Simulation summary

LiSr2AuO4 (space group P4/mmm), -2% isotropic strain within the (001) plane by DFT-PBEsol → calculated direct gap Eg,dir 1.404 eV
InAl4BP6 (space group Cm) by MN15 → calculated direct gap Eg,dir 3.092 eV, median optical transition energy 7.237 eV
BiGaSeO6 (space group P312), in the BiGaTeO6 lattice by DFT-HSE06 (remark: doubtful: two programs disagree under PBEsol) → calculated direct gap Eg,dir 3.033 eV
ordered SnS1.5Se0.25Te0.25 (space group R3m), [11-20], [0001] shear strain component = +5.4% by PBE0 → calculated direct gap Eg,dir 1.563 eV
ordered Ga0.2In0.6Al0.2N (space group R3m), ε_[11-20] = -2.25%, uniaxial by HISS → calculated direct gap Eg,dir 1.781 eV
ordered In0.5Ga0.5Te (space group P3m1) by HSE06+D3 → calculated direct gap Eg,dir 0.981 eV, polycrystalline shear modulus in the Voigt-Reuss-Hill approximation 11.71 GPa, Young's modulus (Voigt–Reuss–Hill average) 14.04 GPa, single-crystal elastic constant C11 33.97 GPa, single-crystal elastic constant C12 -12.64 GPa, single-crystal elastic constant C13 -8.09 GPa
OF2 (oxygen difluoride) (space group P42/mnm) by DD-r2SCANH → calculated direct gap Eg,dir 3.731 eV
bcc Ar (space group Im-3m), at 4 GPa by HISS → calculated direct gap Eg,dir 11.76 eV; vs lab value: Ar (solid, Fm-3m) at ambient pressure: band gap = 14.17 eV (Wannier exciton series limit, exciton absorption spectra)
ordered Rb0.5Li0.5AgSe (space group C2/m) by evGW0@r2SCAN → calculated direct gap Eg,dir 3.969 eV
RbScGaF7 (space group Amm2) by DFT-HSE06 → calculated direct gap Eg,dir 7.178 eV
Al7PAs2Sb4 (space group R3m), under 6 GPa by DFT-HSE06 → calculated direct gap Eg,dir 1.241 eV, reciprocal of the direction-averaged inverse hole effective mass 0.304 m_0
C5H13N3O3 (space group P-1) by HSE06+D3(BJ) → calculated direct gap Eg,dir 5.795 eV
C10H24P2O4 (space group C2/m), +1% uniaxial strain along [001] by HSE06+D3(BJ) → calculated direct gap Eg,dir 5.058 eV
S (space group Cmcm), at 1.5 GPa by HSEsol → calculated direct gap Eg,dir 1.718 eV
WO3 (tungstia) (space group P-421m) by HSE06@PBE → calculated direct gap Eg,dir 2.729 eV; vs lab value: WO3 (P21/c): smallest direct gap = 3.5 eV (direct optical gap, photoelectrochemical)
BeZnSeTe (space group Pmm2), -2% isotropic strain within the (010) plane by GW (G0W0@HSE06) → calculated direct gap Eg,dir 2.526 eV